DFT results

Compound & Symmetry & Case & Theory & Result \\
\hline
K2 Se3 Te1 & Cc & - & MACE-MPA-0 (machine-learned potential) & V/N 36.5 Å3/atom \\
C4 Hf1 Sn2 Ti1 & P3m1 & -2% biaxial strain in the (11-20) plane & DFT-PBEsol & energy relative to the unstrained structure 9.706 meV atom⁻¹; direction-averaged in-plane stress σ$_{ip}$ (positive for tension) -5.036 GPa \\